Simulation summary

Compound	System	Theory	Remark	In 3d XPS binding energy shift vs. the mean over In atoms in the defect-free film [eV]
amorphous InGaZnO4 (cooled at 270 K/ps)	In atom (neighbours O at 2.06, 2.19, 2.27, 2.38 and 2.54 Å; H at 1.75 Å; nearest metal Zn at 3.09 Å; 1.75 Å from the defect) at interstitial H (charge -1; as H on metal; nearest metals In at 1.8 Å, Zn at 2.0 Å, Zn at 2.5 Å, Ga at 3.2 Å and Zn at 3.2 Å)	LAK ΔSCF on r2SCAN geometries	not checked against measurements; a learned potential made the glass; usually not the lowest form at this charge; includes a lasting rearrangement of the glass; without the cell's charged background, about 0.2 eV higher per unit of positive charge	-0.03